Computed values

HfTi$_{2}$C$_{2}$Bi$_{2}$ in R$\bar{3}$m, rhombohedral | r2SCAN | bulk modulus B$_{0}$ 61 GPa
LuScAl$_{2}$O$_{6}$ in Pmc2$_{1}$, orthorhombic | r2SCAN | bulk modulus B$_{0}$ 225 GPa
Hf$_{2}$CuZnGe$_{2}$ in P4$_{2}$/mmc, tetragonal | r2SCAN | bulk modulus B$_{0}$ 136 GPa
Hf$_{2}$PS$_{2}$ in R$\bar{3}$m, rhombohedral | r2SCAN+rVV10 | bulk modulus B$_{0}$ 53 GPa
WAs$_{2}$O$_{7}$ in P1, triclinic | r2SCAN+U | bulk modulus B$_{0}$ 85 GPa
ScSbSe$_{3}$ in Fddd, orthorhombic | r2SCAN+rVV10 | bulk modulus B$_{0}$ 41 GPa
CsBaBi$_{2}$Ta$_{3}$O$_{12}$ in R$\bar{3}$m, rhombohedral | r2SCAN | bulk modulus B$_{0}$ 50 GPa
CsNi$_{4}$CuSnS$_{2}$ in P4/mmm, tetragonal | r2SCAN+rVV10 | bulk modulus B$_{0}$ 75 GPa